DFT results

Cr₅V₄ in I4/mmm, #139; OFR2 (remark: doubtful: it includes the strain energy of another functional's geometry); formation energy -0.04 eV/atom
AlTa₂ZrC₄ in P1, #1; DFT (LDA) (remark: doubtful: it includes the strain energy of another functional's geometry); formation energy -0.51 eV/atom